Computed values

Ni$_{2}$O$_{15}$V$_{8}$ (C2/c, monoclinic) by r2SCAN+U => formation energy -2.29 eV/atom
MgCdZn2Se4 (I-42m), interstitial Ag by the study of a defect (r2SCAN+rVV10, against HSE06's band edges) => defect's formation energy in mid-gap, under the growth that favours it 1.23 eV, interstitial's formation energy in mid-gap, from its element 1.23 eV